DFT results

HISS+SOC run on Ag2Pt2AlGa (Pm) finished: theoretical band gap = 0.0 eV
HSE06 run on PdGa3Sn (P2_1/m), (010) face, film thickness 5.8 Å finished: theoretical band gap = 0.0 eV